DFT results

r2SCAN meta-GGA predicts that AlZrMoS5 in R3m has a volume of 19.9 Å3/atom.
derived from the RPA on formation and cohesion (on r²SCAN's orbitals) predicts that Pd2Sn2S15 in P1 has a RPA formation energy per S atom of -0.28 eV.
r2SCAN meta-GGA predicts that Li4InO2 in P-3m1 has a crystallographic density Dx of 3.18 g cm⁻³, a formation energy ΔEcp relative to the most competing phases of 203 meV atom⁻¹, a cohesive energy of 3.55 eV per atom and an electronic density of states at the Fermi level N(EF) of 0.10 per eV per atom.
r2SCAN meta-GGA gives Ni2Pd3Au in Amm2 (remark: the magnetic order is undecided) a highest magnetic moment on any atom of 1.02 μ_B, a magnetization of 0.36 T, an absolute spin polarisation at the Fermi level of 73 % and an energy of the lowest non-ferromagnetic order relative to the ferromagnetic state of 10 meV per magnetic atom.
r2SCAN meta-GGA gives SrCo5P3 in Cmcm a formation enthalpy of -0.60 eV per atom.
r2SCAN meta-GGA gives Sr2Zn2SiN4 in I-42m a net spin moment of 0.00 μB/atom.
r²SCAN+rVV10 predicts that AlTiSe3 in P21/m has a volume of 22.9 Å3/atom.
r2SCAN meta-GGA predicts that GeSiSe4 in P21/c has a crystallographic density Dx of 3.66 g cm⁻³, a formation energy ΔEcp relative to the most competing phases of -1 meV atom⁻¹ and a cohesive energy of 3.53 eV per atom.
r2SCAN meta-GGA predicts that a (10-10) slab of Zr6MnTe2 in P-62m has a work function of 3.51 eV.
r2SCAN meta-GGA predicts that Co5Si3 in P63/mcm has a highest magnetic moment on any atom of 1.06 μ_B, a magnetization of 0.63 T, an absolute spin polarisation at the Fermi level of 53 % and an energy of the lowest non-ferromagnetic order relative to the ferromagnetic state of 31 meV per magnetic atom.
r2SCAN meta-GGA gives Ga4Ge3 in I4/mmm a net spin moment of 0.00 μB/atom.
r2SCAN meta-GGA gives aluminium trifluoride in P6322 a formation energy ΔEcp relative to the most competing phases of 51 meV atom⁻¹.
r²SCAN+U+rVV10 predicts that CuFeGaRhO5 in P3m1 (remark: the magnetic order is undecided) has a highest magnetic moment on any atom of 3.71 μ_B, a magnetization of 0.20 T and an energy of the lowest non-ferromagnetic order relative to the ferromagnetic state of -313.6 meV per magnetic atom.
r²SCAN+U gives YCu3CrTc3O12 in R-3 a volume of 10.4 Å3/atom.
r2SCAN meta-GGA gives a (110) slab of Co4IrGa8 in P4/mmm a surface energy σ of 1.27 J/m².
r2SCAN meta-GGA gives V2FeRuAs2 in P21/m a formation enthalpy of -0.36 eV per atom.